Simulation summary

According to LDA on r2SCAN+rVV10 geometries, an isolated GaN(100) slab of 8 cation planes built from the B1 (Fm-3m) phase (2×2 slab, coverage of 2 HF per 36 Å² on each face) (remark: not checked against measurements; the film left that phase as it relaxed, and what it became depends on the search) has a slab energy in excess of the bulk crystal and free HF at 0 K, divided by the total area of both surfaces of -4.827 J/m², a total energy referenced to the bulk P63mc wurtzite crystal and isolated HF molecules (T = 0 K) of 202.5 meV per cation and a ΔE per adsorbed HF with respect to the clean film (negative when adsorption is favored) of -6.749 eV. According to one-shot HSE06 on r2SCAN+rVV10 orbitals and geometries, a free-standing rhombohedral (R3) HfO$_{2}$(111) slab with 5 cation layers (indexed on a 5.1 × 5.1 × 5.1 Å cell, with 2 × (O replaced by NH) on each face per 44 Å² cell, faces named by its polarization as cut) (remark: not checked against measurements; the film left that phase as it relaxed, and what it became depends on the search) has a surface excess energy per unit area, averaged over the top and bottom surfaces and referenced to the crystal and free NH$_{3}$ and H$_{2}$O at 0 K of 1.618 J/m² and a relative energy ΔE with the bulk m-phase (P21/c) and isolated NH$_{3}$ and H$_{2}$O at 0 K as reference states of 655.9 meV per cation.